Calculated properties

According to DFT-PBEsol, Lu2AsBi (space group R-3m, No. 166) (under biaxial strain of -1.2% in the (0001) plane) has a calculated bandgap of 0.00 eV. According to DFT-PBEsol, Ga3InPAs3 (space group R3m, No. 160) (uniaxially strained by +1% along [1-100]) (remark: without LO-TO splitting) has a highest Γ-point phonon frequency of 325 cm-1. At the HSE06+D3(BJ) level, Se2I2BrCl (space group P1) shows a highest Γ-point phonon frequency of the simulation cell of 373.7 cm-1 and a formation energy referenced to the P1 phases of SeICl and SeIBr of -0.991 meV per atom. At the HSE06+D3 level, YHBrI (space group P6_3mc, No. 186) (at 2 gigapascals) shows a relative volume variation of -8.007 %. According to DFT-PBEsol, GaIn2Al2N5 (space group R-3m, No. 166) (remark: without LO-TO splitting) has a highest Γ-point phonon frequency of 692 cm-1. At the DFT-PBEsol level, Ga2S2Te (space group I4_1md, No. 109) (under biaxial strain of +1.5% in the (110) plane) shows a low-frequency dielectric constant of 9.4. According to DFT (LDA), Ta3Cr (space group Pm-3n) (remark: doubtful) has a volume of 16.0 A^3/atom. At the PBEsol+DMFT level, WMnBaO6 (space group P312, No. 149) (uniaxially strained by +2% along [11-20]) shows a maximum PM-phase persistent d-shell moment of 2.957 μB and a largest instantaneous d-shell magnetic moment of 3.159 μB. According to DFT-r2SCAN, CsRb2Bi (space group Fm-3m) has a volume of 46.7 A^3/atom. At the DFT-HSE06 level, Cu3RbSSe (space group P3m1, No. 156) shows a volume of 27.8 A^3/atom. According to N12-SX, Zn2As3Br (space group C2/c, No. 15) has a calculated lowest direct band-gap energy E_dir of 2.394 eV. At the DFT-HSE06 level, Bi3Sb2Te (space group P-3m1, No. 164) shows an electronic density of states near the Fermi level (within about 0.2 eV) of 0.548 states/eV per atom. According to PBEsol+SOC, AlSc4Mg3 (space group P4/mmm, No. 123) has a calculated bandgap of 0.00 eV. At the DFT-r2SCAN level, TaTiSb (space group I4/mmm, No. 139) shows a volume of 19.4 A^3/atom. According to GW (G0W0@r²SCAN), GaRbCs2F6 (space group Fm-3m, No. 225) has a calculated bandgap of 10.10 eV. According to DFT-PBEsol, CuCdCa4O6 (space group C2/m, No. 12) has an isotropic shear modulus μ (Hill approximation) of 49.36 GPa, a polycrystalline Young's modulus (Hill) of 128.9 GPa, a highest Γ-point phonon frequency of the simulation cell of 706.3 cm-1, a largest local magnetic moment (spin contribution) of 0.497 μB, a Poisson's ratio (Hill) of 0.306 and a longitudinal wave speed c_L in a polycrystal of 6.213 km s⁻¹. At the r²SCAN+D3(BJ) level, As5P3 (space group P3m1, No. 156) (uniaxially strained by +2% along [11-20]) shows a mean strain normal to the load axis of -0.558 %. According to BEEF-vdW, Ag3SbO4 (space group P-43n, No. 218) (uniaxially strained by +1% along [110]) has a volume of 16.6 A^3/atom. At the HISS level, SrLa2CSn (space group P4/mmm, No. 123) shows a calculated bandgap of 0.00 eV. According to rVV10, AcNaSbH (space group P-6m2, No. 187) (uniaxially strained by +1% along [0001]) has a strain-induced change in total energy of 0.540 meV per atom and a uniaxial stress σ (positive in tension) of 0.733 GPa. According to DFT-r2SCAN, BaLa2SnO6 (space group R3) (remark: without LO-TO splitting) has a highest Γ-point phonon frequency of 568 cm-1. At the DFT-PBEsol level, MoB2 (space group I41/amd) shows an electronic density of states near the Fermi level (within about 0.2 eV) of 0.424 states/eV per atom, an isotropic shear modulus μ (Hill approximation) of 175.9 GPa, a polycrystalline Young's modulus (Hill) of 448.1 GPa, a c11 of 543.3 GPa, a c12 of 199.9 GPa and a c13 of 236.1 GPa. Experimentally, MoB2 (phase not stated) has a Young's modulus of 569 GPa. According to DFT-r2SCAN, AgCuZnSiSe4 (space group I-4) has a volume of 22.6 A^3/atom. According to DFT-HSE06, barium fluorogermanate (space group R-3m, No. 166) has a calculated bandgap of 8.51 eV.